Calculated properties

Formula; System; Functional; Result
gas-phase insertion Co(tmeda)Cl2 + SiF2 → Co(SiClF2)(tmeda)Cl; tmeda: tetramethylethylenediamine; ωB97X-D3(BJ); "r_Co–Cl (broken bond, product geometry) 3.72 Å; MBO of the broken Co–Cl bond in the product 0.03; d(Co–Si) of the new bond in the product 2.39 Å; product Mayer bond order for the newly created Co–Si bond 0.92; d(Si–Cl) of the new bond in the product 2.12 Å; product Mayer bond order for the newly created Si–Cl bond 0.98"
entrance-channel complex for gas-phase formation of Co(SiClF₂)Cl from CoCl₂ and SiF₂ by insertion; quartet spin state; ωB97X-D3(BJ); "r_Co–Cl (bond cleaved in the reaction) 2.24 Å; Co–Cl Mayer BO (bond cleaved in the reaction) 0.70; r_Co–Si (bond formed during the reaction) 3.07 Å; Mayer bond order (MBO) of the Co–Si bond created during the reaction 0.04; r_Si–Cl (bond formed during the reaction) 2.48 Å; Mayer bond order (MBO) of the Si–Cl bond created during the reaction 0.49"